## cubic double perovskite BiLuBa<sub>2</sub>O<sub>6</sub>
DFT (PBEsol) results
ΔE relative to R-3: 6.73 meV per atom

## trigonal AgMgCl<sub>3</sub> (No. 162)
r2SCAN meta-GGA results
ΔE relative to R-3: 14.74 meV per atom

## trigonal tristrontium dibismuthide (No. 164)
PET-MAD-S 1.6 (machine-learned potential) results
ΔE relative to R-3: 17.96 meV per atom

## CaMnF6 (P312)
rSCAN results
remark: doubtful: it includes the strain energy of another functional's geometry
ΔE relative to R-3: 5.58 meV per atom

## cubic MoHgF<sub>6</sub> (No. 225)
vdW-DF2 results
ΔE relative to R-3: 69.48 meV per atom

## orthorhombic SrB<sub>2</sub>S<sub>4</sub> (No. 66)
rSCAN results
remark: doubtful: it includes the strain energy of another functional's geometry
ΔE relative to R-3: -8.16 meV per atom

## RbGeCl3 (Amm2)
PET-MAD-S 1.6 (machine-learned potential) results
ΔE relative to R-3: -9.84 meV per atom